First-principles data

According to DFT-r2SCAN, the V(In)⁰ defect (site 1 of 5) in tetragonal Ag1 In12 Mg3 (space group P4/mmm) (32 atoms per supercell) has a N(E) within ~0.4 eV of EF of 0.414 states/eV per atom.
According to DFT (LDA), orthorhombic Fe1 N2 (space group Pnnm) has a N(E) within ~0.4 eV of EF of 0.921 states/eV per atom and a highest spin moment of any atom of 0.000 Bohr magnetons.
According to DFT-PBEsol, Ge substituting for Sn in Sr3In2Sn2 (space group Immm) (1 in 10) (remark: doubtful: it relaxed to a cell whose proportions differ from the given one's by over 8%) has a N(E) within ~0.4 eV of EF of 0.371 states/eV per atom.
According to DFT-PBEsol, a neutral Pt-on-Si antisite in CaPt2GeSi (space group P4/nmm) (30-atom cell) has a N(E) within ~0.4 eV of EF of 0.474 states/eV per atom.
At the DFT-HSE06 level, Hf4GaC2Se (space group P-6m2) shows a N(E) within ~0.4 eV of EF of 0.190 states/eV per atom.
At the GAM level, monoclinic Ge3 Si5 Ti3 Zr1 (space group P2) shows a N(E) within ~0.4 eV of EF of 0.371 states/eV per atom.
At the DFT-HSE06 level, monoclinic C2 Si7 Sn1 (space group Cm) shows a N(E) within ~0.4 eV of EF of 0.017 states/eV per atom.
According to DFT-PBEsol, CaFeSn3 (space group I4mm) has a N(E) within ~0.4 eV of EF of 0.673 states/eV per atom, a spin polarisation near the Fermi level of -30.31 % and a highest spin moment of any atom of 1.190 Bohr magnetons.